{"formula": "α-cristobalite SiO2(101) with 4.9 single silanols per nm²", "case": "reaction O-Mo(NtBu)2(NMe2)* → O-Mo(NtBu)(NMe2)(NH)* + Me2C=CH2 (alkene elimination; following O-H* + Mo(NtBu)2(NMe2)2 → O-Mo(NtBu)2(NMe2)* + HNMe2; the grafted Mo is bonded to one O of the surface), 1.63 nm² cell", "xc": "RPBE//r2SCAN+rVV10", "remark": "not checked against measurements; a lower path may exist", "kinetic barrier, largest minimum-to-TS energy rise [eV]": 2.75}
{"formula": "Si(100)-(2×1):H (one H per dimer atom)", "case": "reaction Si-H* + InMe2(dmp) → Si-InMe(dmp)* + CH4 (ligand exchange on a hydrogen-ended surface; dmp = 3-dimethylaminopropyl), calculated in a cell of 1.18 square nanometers", "xc": "HSE06-D3(BJ)//r2SCAN+rVV10", "remark": "not checked against measurements", "barrier height ΔE‡ referenced to the adsorbed reactant state [eV]": 1.29, "saddle-point energy relative to the reactant asymptote [eV]": 0.61, "reverse barrier from the adsorbed products [eV]": 2.11}
{"formula": "β-Si3N4(0001) with 6.0 NH2 and 6.0 NH per nm²", "case": "reaction N-SiH2(NMe2)* + NH3 → N-SiH2(NH2)* + HNMe2 (co-reactant's ligand exchange; following N-H* + SiH2(NMe2)2 → N-SiH2(NMe2)* + HNMe2; the grafted Si is bonded to one NH of the surface), 1.50 nm² cell", "xc": "HSE06-D3(BJ)//r2SCAN+rVV10 with a CCSD(T) cluster correction", "remark": "r2SCAN+rVV10 missed its lab check on barriers", "barrier height ΔE‡ referenced to the adsorbed reactant state [eV]": 1.58, "saddle-point energy relative to the reactant asymptote [eV]": 1.31, "reverse barrier from the adsorbed products [eV]": 1.41}
{"formula": "bare Ge(111), with adatoms and rest atoms (2×2)", "case": "etch step SF4(g) → F (on 1 Ge) + SF3 (on 1 Ge) (SF4 breaking its S-F bond), computational cell spanning 1.66 nm² in the surface plane", "xc": "RPBE//r2SCAN+rVV10", "remark": "not checked against measurements", "ΔE‡ relative to the adsorbed reactants [eV]": 0.17, "saddle-point energy relative to the separated-reactant asymptote [eV]": 0.21, "backward barrier [eV]": 1.69, "overall energy barrier (largest rise from any state to a later one) [eV]": 0.21}